Computed values

* bare Ru(0001) slab, surface Ru atom (bonded to 9 Ru, and to Ni of the adsorbate; level with the adsorbate-free surface's top heavy atom) beside the adsorbed product of the step Ni(CO)4 → Ni(CO)3* + CO*, adsorbed at a surface density of 0.99 × 10¹⁴ per cm²: PBEsol ΔSCF on r2SCAN+rVV10 geometries (remark: its lab check passed, but had no case like this; the product may have lower forms) core-level Ru 3d5/2 binding energy (from the Fermi level, calibrated to one measured line) 279.79 eV, core-level Ru 3d5/2 binding-energy shift (relative to the substrate's own line) -0.21 eV